First-principles data

With HSE06, we obtain for the Al5P3Sb2(100) surface [Imm2] (4.1-Å-thick slab) an average nearest-neighbor distance of 2.360 Å, a film thickness measured between the outermost atomic centers of 3.477 Å and a shortest nearest-neighbor distance of 2.285 Å. Calculations on HgTe5Zn4 [I-4m2] with HSE06 yield a lattice constant a of 4.404 Å, a c-axis lattice parameter of 31.16 Å, a ρ_calc of 6.044 g/cc, an average nearest-neighbor distance of 2.683 Å and a shortest nearest-neighbor distance of 2.664 Å. Calculations on a neutral oxygen-site vacancy (V_O) (next to 1 Bi and 1 Ta) in BiK4O12Ta3 [Im-3m] (periodic cell with 40 atoms) with HSE06 yield a calculated largest gap near E_F of 1.692 eV and a calculated energy gap between occupied and unoccupied states of 1.692 eV. With HSE06, we obtain for DyGe2Ni2 [I4/mmm] a mean density of states in a window of roughly ±0.4 eV centred on E_F of 0.438 states/eV per atom, a spin polarisation of the electronic states near the Fermi level of -6.47 % and a highest spin moment of any atom of 5.069 μ_B. Calculations on BCu2GaS3Se [Cc] with r2SCAN yield a cell volume per atom of 17.1 Å^3/atom. With LDA, we obtain for a neutral gallium-site vacancy (V_Ga) in BGaIn2Sb4 [Pmm2] (vs. pure elements, 32 atoms/cell) (remark: doubtful: it includes the strain energy of another functional's geometry) an E_f of 1.87 eV. Calculations on the BaLa4(101) surface [I4/mmm] (11.0-Å-thick slab) with HSE06 yield a mean density of states in a window of roughly ±0.2 eV centred on E_F of 1.370 states/eV per atom. With HSE03, we obtain for a (11-20)-oriented film of NiPd (approximately 8 Å thick, with Ru on the outermost Pd sites) a net magnetization of 1.04 μB/atom. With SOGGA, we obtain for a (110) film of CuGeP2 (about 8 Å thick (on the ordered crystal's own axes), with Sb for the outermost P) a mean density of states in a window of roughly ±0.2 eV centred on E_F of 0.272 states/eV per atom. Calculations on the RuTa6W5(001) surface [Immm] (20.3-Å-thick slab) with HSE06 (remark: doubtful) yield a mean density of states in a window of roughly ±0.2 eV centred on E_F of 0.514 states/eV per atom. With HSE06, we obtain for a neutral tellurium-site vacancy (V_Te) (4-fold site) in a sheet of MnTaTe2 (periodic cell with 32 atoms) a mean density of states in a window of roughly ±0.4 eV centred on E_F of 0.275 states/eV per atom, a spin polarisation of the electronic states near the Fermi level of -9.51 % and a highest spin moment of any atom of 3.549 μ_B. With r2SCAN, we obtain for molybdenum replacing tantalum (Mo_Ta) in hexagonal NTa2 [P-31m] (1 of 18 replaced) a lattice constant a of 5.276 Å, a c-axis lattice parameter of 4.935 Å, an average bond length at the dopant site (3 nearest neighbors) of 2.143 Å and a relative change in volume per atom of -0.442 %. With r2SCAN, we obtain for Ta substituting for Ti in Ti2ZnN [P63/mmc] (1 in 16) a substitution energy of 0.97 eV. Calculations on the Pb4Se3Te(100) surface [Imm2] (6.2-Å-thick slab) with HSE06 yield an E_vac − E_CBM of 3.08 eV. Calculations on the BPdPt2(100) surface [Cmcm] (8.4-Å-thick slab) with r2SCAN yield an average nearest-neighbor distance of 2.156 Å, a film thickness measured between the outermost atomic centers of 6.828 Å and a shortest nearest-neighbor distance of 2.060 Å. Calculations on Cd substituting for Al (9-fold site) in PdAl5 [I4/mcm] (1 in 40) with PBEsol yield a mean density of states in a window of roughly ±0.4 eV centred on E_F of 0.289 states/eV per atom. Calculations on Sc3Ru2Al [P4/mmm] with r2SCAN+SOC yield a formation enthalpy of -0.64 eV/atom. With r2SCAN, we obtain for the Cd5S3Se2(100) surface [Immm] (3.9-Å-thick slab) a calculated band gap E_g of 1.96 eV. With HSE06, we obtain for the Br6CsPbTl(11-20) surface [P312] (11.3-Å-thick slab) an ionisation energy of 7.07 eV. Calculations on the MgNiP(100) surface [P4/nmm] (7.5-Å-thick slab) with LDA (remark: doubtful: it includes the strain energy of another functional's geometry) yield a surface energy σ of 1.29 J m-2. With PBEsol, we obtain for magnesium replacing palladium (Mg_Pd) (site 2 of 2) in D022 NbPd3 [I4/mmm] (1 of 27 replaced) a substitution energy of 0.58 eV. With PBEsol, we obtain for gallium replacing tin (Ga_Sn) in GeMg2O8Sn2 [C2/m] (1 of 4 replaced) a total spin moment m_s of the cell of 0.999 μ_B and a highest spin moment of any atom of 0.205 μ_B. With TASK, we obtain for the SeTe(100) surface [P212121] (9.5-Å-thick slab) an ionisation energy of 4.89 eV. With HSE06, we obtain for the (10-11) surface of IrRh4 [R-3m] (6.9 Å film) a calculated band gap E_g of 0.00 eV.